First-principles data

At the HISS level, interstitial H in non-crystalline In-Mg oxide of metal ratio In:Mg = 5:1 (145-atom supercell, sample 4, E_F at the CBM, referenced to ½H₂) (remark: a learned potential made the glass; not checked against measurements) shows a formation energy of the energetically most favourable site, charge +1 of -0.97 eV and a lowest formation energy over sites at charge -1, considering only hydride configurations at -1 of 0.82 eV.